AM05 predicts that trigonal InAl₂N₂As (P3m1, No. 156) (on the lattice of GaAl2N2As) has a DOS near EF (about ±0.4 eV) of 0.263 states/eV per atom.

MS-B86bl gives Co5PdAl6 (Cmmm) a DOS near EF (about ±0.4 eV) of 0.381 states/eV per atom, a spin polarization P close to the Fermi level of 49.41 % and a largest on-site spin moment of 0.640 μ_B.

DFT (LDA) gives tetragonal SiSeS (P4/mbm, No. 127) a DOS near EF (about ±0.4 eV) of 0.200 states/eV per atom.

r2SCAN+rVV10 predicts that monoclinic Sn₆Ge₇Pb₃ (Pm, No. 6) (at 2 GPa) has a DOS near EF (about ±0.4 eV) of 0.179 states/eV per atom.

SOGGA predicts that Nb5Si3 (I4/mcm) (-3.6% biaxial strain in the (110) plane) has a DOS near EF (about ±0.4 eV) of 0.428 states/eV per atom.

MS0 gives monoclinic Y₃Cu₂Pd₂Ga₄ (Cm, No. 8) (+4.5% biaxial strain in the (001) plane) a DOS near EF (about ±0.4 eV) of 0.552 states/eV per atom.

r2SCAN+SOC gives NbRu6Si5 (Cmmm) a DOS near EF (about ±0.4 eV) of 0.536 states/eV per atom.

r2SCAN-L gives cubic V₄MnMo₃ (Im3̄m, No. 229) a DOS near EF (about ±0.4 eV) of 0.734 states/eV per atom.

DFT (r2SCAN) predicts that tetragonal Ti₄ZnRh (P4/nmm, No. 129) (+1.5% uniaxial strain along [110]) has a DOS near EF (about ±0.4 eV) of 0.656 states/eV per atom, an energy difference ΔE with respect to the unstrained lattice of 1.516 meV/atom and a uniaxial stress (tension positive) of 2.480 GPa.

DFT (LDA) predicts that monoclinic Zr₂Pt₂Se₅Te₃ (Pm, No. 6) (+1.6% uniaxial strain along [100]) has a DOS near EF (about ±0.4 eV) of 0.292 states/eV per atom.

SOGGA11 predicts that paramontroseite VO₂ (Pnma, No. 62) (-1.6% biaxial strain in the (010) plane) has a DOS near EF (about ±0.4 eV) of 0.582 states/eV per atom, a spin polarization P close to the Fermi level of 77.43 % and a largest on-site spin moment of 0.979 μ_B.

hybrid DFT (HSE06) gives monoclinic Ag₂InSeS₂ (Cc, No. 9) a DOS near EF (about ±0.4 eV) of 0.390 states/eV per atom.

HSE12s gives Co3Au3Sn2 (Pm) (+2% uniaxial strain along [010]) a DOS near EF (about ±0.4 eV) of 0.247 states/eV per atom and a largest on-site spin moment of 1.984 μ_B.

hybrid DFT (HSE06) gives monoclinic Ir₂Ga₅ (C2/c, No. 15) (-3% uniaxial strain along [010]) a DOS near EF (about ±0.4 eV) of 0.135 states/eV per atom, an energy difference ΔE with respect to the unstrained lattice of 9.370 meV/atom and a uniaxial stress (tension positive) of -6.250 GPa.

HSE12 gives monoclinic Mo₁₆AgAu (C2/m, No. 12) (+0.8% uniaxial strain along [100]) a DOS near EF (about ±0.4 eV) of 0.595 states/eV per atom.

rev-vdW-DF2 predicts that monoclinic TiV₃SSe₇ (Pm, No. 6) has a DOS near EF (about ±0.4 eV) of 0.518 states/eV per atom, a spin polarization P close to the Fermi level of 9.62 % and a largest on-site spin moment of 0.880 μ_B.

DFT (PBEsol) predicts that SnCd5Se3TeS2 (Cm) has a DOS near EF (about ±0.4 eV) of 0.109 states/eV per atom.

optB88-vdW predicts that trigonal Sb₃Ga₃N₅As (P3m1, No. 156) has a DOS near EF (about ±0.4 eV) of 0.233 states/eV per atom.

hybrid DFT (HSE06) gives rhombohedral MgMnRu₂ (R3̄m, No. 166) a DOS near EF (about ±0.4 eV) of 0.611 states/eV per atom, a spin polarization P close to the Fermi level of -25.28 % and a largest on-site spin moment of 4.074 μ_B.

DFT (PBEsol) gives orthorhombic Nb₅Ir₇ (Pmm2, No. 25) (+3.6% biaxial strain in the (001) plane) a DOS near EF (about ±0.4 eV) of 0.875 states/eV per atom, an energy difference ΔE with respect to the unstrained lattice of 55.45 meV/atom and a direction-averaged in-plane stress σip (positive for tension) of 14.43 GPa.

N12 predicts that triclinic C₁₂H₈Br₂AgN₄ (P1̄, No. 2) (on the lattice of C12H8Br2CuN4) (remark: doubtful: a missing or small moment may come from starting with too little spin, or none) has a DOS near EF (about ±0.4 eV) of 0.104 states/eV per atom.

DFT (PBEsol) gives orthorhombic Ti₃Ni₄Ge₄ (Immm, No. 71) (remark: doubtful: the average over energy may be far from the value at the Fermi level itself, and can even change the other way) a DOS near EF (about ±0.4 eV) of 0.605 states/eV per atom.

DFT (PBEsol) gives CoPt4 (I4/mmm) (spins alternating (101) planes) a DOS near EF (about ±0.4 eV) of 1.468 states/eV per atom, a largest on-site spin moment of 1.720 μ_B and an E − E(FM start) of 129.4 meV per Co atom.

DFT (PBEsol) gives monoclinic Ag₃InGa₂Se₆ (C2/m, No. 12) (+4.5% uniaxial strain along [100]) a DOS near EF (about ±0.4 eV) of 0.308 states/eV per atom, an energy difference ΔE with respect to the unstrained lattice of 6.964 meV/atom and a uniaxial stress (tension positive) of 2.382 GPa.